Calculated properties

Within r²SCAN, F on O's site next to Hf on Al's site in α-Al2O3 [R-3c] (in its lowest form at each charge) (remark: not checked against measurements) is found to have an algebraically smallest eigenvalue of P<sub>ij</sub>, the elastic dipole tensor, in the 0 charge state (positive if the crystal expands) of 21.6 eV, a median of the three elastic dipole tensor eigenvalues for the defect with charge 0 (positive when the crystal tends to expand) of 31.1 eV and a largest principal value of the elastic dipole tensor in charge state 0 (positive for lattice expansion) of 33.8 eV.

Within HSE, the Li<sub>Mg</sub>-Ga<sub>Mg</sub> associate in rock-salt MgO (most stable configuration of each charge state) (remark: the pair may not be bound; not checked against measurements) is found to have a minimum eigenvalue of the elastic dipole tensor P(q = -2), electron chemical potential at the VBM (positive for a defect that expands the host) of 16.3 eV, a P<sub>2</sub> (principal elastic dipole components ordered P<sub>1</sub> ≤ P<sub>2</sub> ≤ P<sub>3</sub>, positive = expansive), q = -2, E<sub>F</sub> = E<sub>VBM</sub> of 17.2 eV and a P<sub>max</sub>(q = -2, E<sub>F</sub> = E<sub>VBM</sub>), largest eigenvalue of the elastic dipole tensor (positive = expansion) of 17.9 eV.

Within DD-r2SCAN, Ga on Zr's site next to La on Zr's site in monoclinic ZrO2 [P21/c] (in its lowest form at each charge) (remark: not checked against measurements) is found to have a minimum eigenvalue of the elastic dipole tensor P(q = -2), electron chemical potential at the VBM (positive for a defect that expands the host) of 4.2 eV, a P<sub>2</sub> (principal elastic dipole components ordered P<sub>1</sub> ≤ P<sub>2</sub> ≤ P<sub>3</sub>, positive = expansive), q = -2, E<sub>F</sub> = E<sub>VBM</sub> of 11.7 eV and a P<sub>max</sub>(q = -2, E<sub>F</sub> = E<sub>VBM</sub>), largest eigenvalue of the elastic dipole tensor (positive = expansion) of 27.4 eV.

Be on Si's site next to Be on Si's site in 4H-SiC [P63mc] (in its lowest form at each charge) was studied in DD-r2SCAN (remark: not checked against measurements), where its algebraically smallest eigenvalue of P<sub>ij</sub>, the elastic dipole tensor, in the 0 charge state (positive if the crystal expands) equals -7.1 eV, its median of the three elastic dipole tensor eigenvalues for the defect with charge 0 (positive when the crystal tends to expand) equals -0.7 eV and its largest principal value of the elastic dipole tensor in charge state 0 (positive for lattice expansion) equals 6.6 eV.

Within r²SCAN, the F<sub>i</sub>-Zn<sub>Ga</sub> associate in wurtzite GaN (most stable configuration of each charge state) (remark: not checked against measurements) is found to have an algebraically smallest eigenvalue of P<sub>ij</sub>, the elastic dipole tensor, in the 0 charge state (positive if the crystal expands) of 9.5 eV, a median of the three elastic dipole tensor eigenvalues for the defect with charge 0 (positive when the crystal tends to expand) of 11.9 eV and a largest principal value of the elastic dipole tensor in charge state 0 (positive for lattice expansion) of 21.0 eV.

Within HSEsol, the V<sub>O</sub>-Ag<sub>Zn</sub> associate in B4 ZnO (most stable configuration of each charge state) (remark: not checked against measurements) is found to have a minimum eigenvalue of the elastic dipole tensor P(q = +2), electron chemical potential at the VBM (positive for a defect that expands the host) of 11.4 eV, a P<sub>2</sub> (principal elastic dipole components ordered P<sub>1</sub> ≤ P<sub>2</sub> ≤ P<sub>3</sub>, positive = expansive), q = +2, E<sub>F</sub> = E<sub>VBM</sub> of 16.9 eV and a P<sub>max</sub>(q = +2, E<sub>F</sub> = E<sub>VBM</sub>), largest eigenvalue of the elastic dipole tensor (positive = expansion) of 22.0 eV.

Within DD-r2SCAN, the V<sub>O</sub>-La<sub>Zr</sub> associate in zircon-type ZrSiO<sub>4</sub> (most stable configuration of each charge state) (remark: the supercell may bias an open shell's anisotropy; not checked against measurements) is found to have a minimum eigenvalue of the elastic dipole tensor P(q = -2), electron chemical potential at the VBM (positive for a defect that expands the host) of 15.6 eV, a P<sub>2</sub> (principal elastic dipole components ordered P<sub>1</sub> ≤ P<sub>2</sub> ≤ P<sub>3</sub>, positive = expansive), q = -2, E<sub>F</sub> = E<sub>VBM</sub> of 23.8 eV and a P<sub>max</sub>(q = -2, E<sub>F</sub> = E<sub>VBM</sub>), largest eigenvalue of the elastic dipole tensor (positive = expansion) of 31.1 eV.

The Ge<sub>C</sub>-B<sub>C</sub> associate in cubic diamond (C) (most stable configuration of each charge state) was studied in DD-r2SCAN, where its algebraically smallest eigenvalue of P<sub>ij</sub>, the elastic dipole tensor, in the 0 charge state (positive if the crystal expands) equals 27.7 eV, its median of the three elastic dipole tensor eigenvalues for the defect with charge 0 (positive when the crystal tends to expand) equals 39.7 eV and its largest principal value of the elastic dipole tensor in charge state 0 (positive for lattice expansion) equals 39.7 eV.

Within HSE, the Y<sub>Zr</sub>-Ga<sub>Hf</sub> associate in HfZrO<sub>4</sub> [Pc] (alloy with ordered site occupancies, energetically preferred defect structure taken separately for each charge) (remark: the pair may not be bound; not checked against measurements) is found to have a minimum eigenvalue of the elastic dipole tensor P(q = -2), electron chemical potential at the VBM (positive for a defect that expands the host) of 4.6 eV, a P<sub>2</sub> (principal elastic dipole components ordered P<sub>1</sub> ≤ P<sub>2</sub> ≤ P<sub>3</sub>, positive = expansive), q = -2, E<sub>F</sub> = E<sub>VBM</sub> of 7.4 eV and a P<sub>max</sub>(q = -2, E<sub>F</sub> = E<sub>VBM</sub>), largest eigenvalue of the elastic dipole tensor (positive = expansion) of 16.1 eV.

The O<sub>i</sub>-Zr<sub>La</sub> associate in hexagonal La<sub>2</sub>O<sub>3</sub> [P-3m1] (most stable configuration of each charge state) was studied in HSE (remark: the supercell may bias an open shell's anisotropy; not checked against measurements), where its minimum eigenvalue of the elastic dipole tensor P(q = +2), electron chemical potential at the VBM (positive for a defect that expands the host) equals -0.3 eV, its P<sub>2</sub> (principal elastic dipole components ordered P<sub>1</sub> ≤ P<sub>2</sub> ≤ P<sub>3</sub>, positive = expansive), q = +2, E<sub>F</sub> = E<sub>VBM</sub> equals 3.0 eV and its P<sub>max</sub>(q = +2, E<sub>F</sub> = E<sub>VBM</sub>), largest eigenvalue of the elastic dipole tensor (positive = expansion) equals 8.4 eV.

Interstitial Ge in rhombohedral LaAlO3 [R-3c] (in the lowest form on its migration path) was studied in GGA-PBEsol (remark: rough, as the host's stress is far from linear; depends on the cell's size; a rival form or path lies close; not checked against measurements), where its algebraically smallest eigenvalue of P<sub>ij</sub>, the elastic dipole tensor, in the 0 charge state (positive if the crystal expands) equals 24.8 eV, its median of the three elastic dipole tensor eigenvalues for the defect with charge 0 (positive when the crystal tends to expand) equals 31.7 eV and its largest principal value of the elastic dipole tensor in charge state 0 (positive for lattice expansion) equals 39.4 eV.

Within r²SCAN, the S<sub>N</sub>-Li<sub>Al</sub> associate in wurtzite AlN (most stable configuration of each charge state) (remark: not checked against measurements) is found to have an algebraically smallest eigenvalue of P<sub>ij</sub>, the elastic dipole tensor, in the 0 charge state (positive if the crystal expands) of 12.4 eV, a median of the three elastic dipole tensor eigenvalues for the defect with charge 0 (positive when the crystal tends to expand) of 19.3 eV and a largest principal value of the elastic dipole tensor in charge state 0 (positive for lattice expansion) of 19.7 eV.

The V<sub>Te</sub> defect in zinc-blende CdTe [F-43m] (most stable configuration of each charge state) was studied in DD-r2SCAN (remark: not checked against measurements), where its algebraically smallest eigenvalue of P<sub>ij</sub>, the elastic dipole tensor, in the 0 charge state (positive if the crystal expands) equals -9.9 eV, its median of the three elastic dipole tensor eigenvalues for the defect with charge 0 (positive when the crystal tends to expand) equals -4.8 eV and its largest principal value of the elastic dipole tensor in charge state 0 (positive for lattice expansion) equals -3.9 eV.

The Zr<sub>Si</sub>-S<sub>O</sub> associate in α-quartz SiO<sub>2</sub> (most stable configuration of each charge state) was studied in DD-r2SCAN (remark: not checked against measurements), where its algebraically smallest eigenvalue of P<sub>ij</sub>, the elastic dipole tensor, in the 0 charge state (positive if the crystal expands) equals 2.3 eV, its median of the three elastic dipole tensor eigenvalues for the defect with charge 0 (positive when the crystal tends to expand) equals 8.8 eV and its largest principal value of the elastic dipole tensor in charge state 0 (positive for lattice expansion) equals 17.3 eV.

The H<sub>i</sub>-V<sub>Se</sub> associate in cubic ZnSe (most stable configuration of each charge state) was studied in HSE (remark: not checked against measurements), where its minimum eigenvalue of the elastic dipole tensor P(q = -1), electron chemical potential at the VBM (positive for a defect that expands the host) equals -9.2 eV, its P<sub>2</sub> (principal elastic dipole components ordered P<sub>1</sub> ≤ P<sub>2</sub> ≤ P<sub>3</sub>, positive = expansive), q = -1, E<sub>F</sub> = E<sub>VBM</sub> equals -8.6 eV and its P<sub>max</sub>(q = -1, E<sub>F</sub> = E<sub>VBM</sub>), largest eigenvalue of the elastic dipole tensor (positive = expansion) equals -1.9 eV.

The Sc<sub>Hf</sub>-S<sub>O</sub> associate in monoclinic HfO<sub>2</sub> [P2<sub>1</sub>/c] (most stable configuration of each charge state) was studied in r²SCAN (remark: not checked against measurements), where its minimum eigenvalue of the elastic dipole tensor P(q = +3), electron chemical potential at the VBM (positive for a defect that expands the host) equals 2.3 eV, its P<sub>2</sub> (principal elastic dipole components ordered P<sub>1</sub> ≤ P<sub>2</sub> ≤ P<sub>3</sub>, positive = expansive), q = +3, E<sub>F</sub> = E<sub>VBM</sub> equals 8.6 eV and its P<sub>max</sub>(q = +3, E<sub>F</sub> = E<sub>VBM</sub>), largest eigenvalue of the elastic dipole tensor (positive = expansion) equals 19.2 eV.

The Hg<sub>Ge</sub> defect in diamond-cubic Ge [Fd-3m] (most stable configuration of each charge state) was studied in DD-r2SCAN (remark: the spin is unsure), where its algebraically smallest eigenvalue of P<sub>ij</sub>, the elastic dipole tensor, in the 0 charge state (positive if the crystal expands) equals 2.1 eV, its median of the three elastic dipole tensor eigenvalues for the defect with charge 0 (positive when the crystal tends to expand) equals 2.1 eV and its largest principal value of the elastic dipole tensor in charge state 0 (positive for lattice expansion) equals 9.9 eV.

The Zr<sub>Y</sub>-Al<sub>Y</sub> associate in cubic Y<sub>2</sub>O<sub>3</sub> (most stable configuration of each charge state) was studied in r²SCAN (remark: the supercell may bias an open shell's anisotropy; unreliable, as a carrier is only weakly bound; not checked against measurements), where its algebraically smallest eigenvalue of P<sub>ij</sub>, the elastic dipole tensor, in the 0 charge state (positive if the crystal expands) equals -21.3 eV, its median of the three elastic dipole tensor eigenvalues for the defect with charge 0 (positive when the crystal tends to expand) equals -11.1 eV and its largest principal value of the elastic dipole tensor in charge state 0 (positive for lattice expansion) equals -6.1 eV.

Within DD-r2SCAN, the Zn<sub>In</sub>-Mg<sub>In</sub> associate in bixbyite In<sub>2</sub>O<sub>3</sub> (most stable configuration of each charge state) (remark: the pair may not be bound; not checked against measurements) is found to have a minimum eigenvalue of the elastic dipole tensor P(q = -2), electron chemical potential at the VBM (positive for a defect that expands the host) of -7.5 eV, a P<sub>2</sub> (principal elastic dipole components ordered P<sub>1</sub> ≤ P<sub>2</sub> ≤ P<sub>3</sub>, positive = expansive), q = -2, E<sub>F</sub> = E<sub>VBM</sub> of -6.8 eV and a P<sub>max</sub>(q = -2, E<sub>F</sub> = E<sub>VBM</sub>), largest eigenvalue of the elastic dipole tensor (positive = expansion) of -6.3 eV.

The P<sub>Zr</sub> defect in rock-salt ZrN was studied in r²SCAN (remark: not checked against measurements), where its minimum principal component of the elastic dipole tensor (positive = expansive) equals -2.0 eV, its middle principal value of the elastic dipole tensor P<sub>ij</sub> (positive = expands the crystal) equals -2.0 eV and its largest eigenvalue of the defect force-dipole tensor (positive when the defect expands the lattice) equals 2.5 eV.

Within r²SCAN, the V<sub>W</sub>-Pd<sub>W</sub> associate in bcc W (minimum-energy geometry along the jump path) (remark: the same calculation in PBEsol missed its lab check) is found to have a minimum principal component of the elastic dipole tensor (positive = expansive) of -15.5 eV, a middle principal value of the elastic dipole tensor P<sub>ij</sub> (positive = expands the crystal) of -12.5 eV and a largest eigenvalue of the defect force-dipole tensor (positive when the defect expands the lattice) of -12.5 eV.

Within DD-r2SCAN, the H<sub>i</sub>-N<sub>O</sub> associate in sinoite (Si<sub>2</sub>N<sub>2</sub>O) (most stable configuration of each charge state) (remark: the pair may not be bound; not checked against measurements) is found to have a minimum eigenvalue of the elastic dipole tensor P(q = -2), electron chemical potential at the VBM (positive for a defect that expands the host) of 4.3 eV, a P<sub>2</sub> (principal elastic dipole components ordered P<sub>1</sub> ≤ P<sub>2</sub> ≤ P<sub>3</sub>, positive = expansive), q = -2, E<sub>F</sub> = E<sub>VBM</sub> of 8.1 eV and a P<sub>max</sub>(q = -2, E<sub>F</sub> = E<sub>VBM</sub>), largest eigenvalue of the elastic dipole tensor (positive = expansion) of 22.6 eV.

Within r²SCAN, the Cd<sub>Ge</sub> defect in argutite (GeO<sub>2</sub>) (most stable configuration of each charge state) (remark: not checked against measurements) is found to have a minimum eigenvalue of the elastic dipole tensor P(q = -2), electron chemical potential at the VBM (positive for a defect that expands the host) of 16.3 eV, a P<sub>2</sub> (principal elastic dipole components ordered P<sub>1</sub> ≤ P<sub>2</sub> ≤ P<sub>3</sub>, positive = expansive), q = -2, E<sub>F</sub> = E<sub>VBM</sub> of 30.1 eV and a P<sub>max</sub>(q = -2, E<sub>F</sub> = E<sub>VBM</sub>), largest eigenvalue of the elastic dipole tensor (positive = expansion) of 30.5 eV.

Within HSE, B on Be's site next to Li on Be's site in wurtzite BeO [P63mc] (in its lowest form at each charge) (remark: not checked against measurements) is found to have an algebraically smallest eigenvalue of P<sub>ij</sub>, the elastic dipole tensor, in the 0 charge state (positive if the crystal expands) of 1.2 eV, a median of the three elastic dipole tensor eigenvalues for the defect with charge 0 (positive when the crystal tends to expand) of 2.1 eV and a largest principal value of the elastic dipole tensor in charge state 0 (positive for lattice expansion) of 4.2 eV.